Simulation summary

When the (102) surface of Cu16AlB15Se32 (I-4) is calculated with r2SCAN meta-GGA, the γ_surf is 0.37 J/m^2.
We ran r2SCAN meta-GGA on La4WSi5O18 (P1) and found that its atomic volume is 14.3 A^3/atom.